Calculated properties

Crystal  Symmetry  System  expt.  Functional  Result
tetragonal NaAlTe2  I4/mcm  (001) in-plane biaxial strain of -1.5%, no out-of-plane cell relaxation  -  HSE06@PBE  calculated smallest direct gap 1.900 eV
orthorhombic MgCdSSe  Pmm2  -  -  DFT-PBEsol  volume 25.4 Å³/atom
trigonal NiPd  P-3m1  -  -  SevenNet-l3i5 (machine-learned potential)  elastic constant C11 253.0 GPa; elastic constant C12 131.9 GPa; elastic constant C13 53.86 GPa; elastic constant C33 150.4 GPa; elastic constant C44 -64.36 GPa
YTeI  -  sheet  -  PET-OMat-S (machine-learned potential)  mean in-plane Young's modulus of the sheet 26.52 N/m
AlIn2Ga3N6  Cm  +0.5% uniaxial strain along [100]  -  WC  hole mass (harmonic mean over directions) 0.327 m_e
TiTe2  -  sheet  -  DFT-PBEsol  work function 4.33 eV
cubic KGeI3  Pm-3m  -  -  PET-MAD-S 1.6 (machine-learned potential)  volume 41.0 Å³/atom
ZrTe2  -  sheet, uniaxially strained by +1% along a shortest lattice vector, transverse dimensions unchanged  -  DFT-PBE  lowest optical phonon at the zone centre (negative if imaginary) 95.34 cm⁻¹
rhombohedral Ti3AlN4  R-3m  -  -  DFT (LDA)  energy of formation -2.07 eV/atom
trigonal InGa3Se3S  P3m1  uniaxial strain ε = +0.5% along [0001]  -  r2SCAN+rVV10  calculated band gap 1.36 eV
orthorhombic Ta2ReMoP4  Pmm2  -  -  r2SCAN+rVV10  volume 14.9 Å³/atom
Cs2Te3  Cmc21  +2.25% shear strain between [100] and [010]  -  PET-OMAD-S (machine-learned potential)  energy relative to the unstrained cell 0.477 meV/atom; shear stress 0.164 GPa
monoclinic InGa2Al3As6  Cm  under biaxial strain of -0.5% in the (001) plane  -  HSE06@PBE  calculated band gap 1.40 eV
tetragonal SrTiO3  P4mm  -  SrTiO3 (perovskite): band gap 3.2 eV (n-type anode, band-gap light photon energy)  HSEsol  calculated band gap 3.26 eV
hexagonal Cd2ZnTe3  P63mc  -  -  bond-order (force field)  energy relative to the P3m1 order with 33% unlike pairs 0.001 meV/atom
trigonal InGaN2  P3m1  P = 4 GPa  -  GFN1-xTB (tight binding)  lowest optical phonon at the zone centre (negative if imaginary) 76.28 cm⁻¹